Simulation summary

RPBE//rev-vdW-DF2 predicts that adsorbed Ir(C2H4)2(acac) on iridium (111) carrying 23.0 B adatoms/nm² (1.61 nm² cell, acac: acetylacetonate) (remark: the same calculation in rev-vdW-DF2 missed its lab check on clean surfaces; the layer has a lower arrangement that the search missed; the search may have missed a lower arrangement of the layer) has an adsorption energy (negative if bound) of -0.49 eV. r2SCAN+rVV10//rev-vdW-DF2 predicts that Ru(dmbd)(CO)3 adsorbed on Ru(10-15) precovered with 5.9 NH per nm² (1.69 nm² cell, dmbd: 2,3-dimethylbutadiene) (remark: the same calculation in rev-vdW-DF2 missed its lab check on clean surfaces; the layer rearranges into a higher form than its reference, and a lower one may exist; an adsorbed state may be short-lived; the search may have missed a lower arrangement of the layer) has an adsorption energy (negative if bound) of -3.55 eV.